Computed values

Within HLE17, the (100) facet of Cd3Se2Te in Imm2 (13.2 Å film) is found to have a VBM depth below vacuum of 6.9 eV.
Within PBEsol, Zn3Se2Te in Cc is found to have an orientationally averaged effective hole mass (harmonic average) of 0.223 m_0, a polycrystalline shear modulus in the Voigt-Reuss-Hill approximation of 27.06 GPa, a Young's modulus (Voigt–Reuss–Hill average) of 70.49 GPa, an isotropic Poisson ratio (VRH) of 0.302 and a longitudinal acoustic velocity (polycrystalline average) of 4.155 km s⁻¹.
sodium gallium silicide (NaGaSi) in P63/mmc was studied in HSE06, where its calculated E_g (direct) equals 0.941 eV.
Within PBEsol, a neutral vacant Te site (next to 3 Ag and 3 Sb) in AgSbTe2 in P-3m1 (36-atom cell) is found to have a near-Fermi-level density of states (DOS, window half-width ≈ 0.4 eV) of 0.420 states/eV per atom.
The (100) facet of manganese germanide (Mn5Ge) in Cmmm (5.6 Å film) was studied in HSE06, where its net magnetization equals 3.1 μB per atom.
Within HSE06, the (110) facet of Ti-Ir-Cu compound Ti4IrCu in P4/mmm (4.2 Å film) (remark: doubtful: it includes the strain energy of another functional's geometry) is found to have a specific surface energy of 2.2 J/m².
Within SCAN, PdGeSe3 in C2/m is found to have an electron effective mass of 0.34 m_0.
A neutral Rh vacancy in Rh in Fm-3m (27-atom cell) was studied in PBEsol, where its near-Fermi-level density of states (DOS, window half-width ≈ 0.4 eV) equals 1.436 states/eV per atom.
The (110) facet of magnesium vanadium oxide (MgVO3) in Cmcm (9.3 Å film) was studied in PBEsol, where its VBM depth below vacuum equals 3.9 eV.
Ga substituting for W in WRh3 in P63/mmc (8.33% Ga) was studied in r²SCAN+SOC, where its near-Fermi-level density of states (DOS, window half-width ≈ 0.4 eV) equals 0.670 states/eV per atom.
Within SCAN+rVV10, tantalum germanide (TaGe2) in Fmmm is found to have a near-Fermi-level density of states (DOS, window half-width ≈ 0.4 eV) of 0.271 states/eV per atom.
Within HSE03, the (110) facet of Ca4O3F2 in C2/m (12.6 Å film) is found to have a VBM depth below vacuum of 4.6 eV.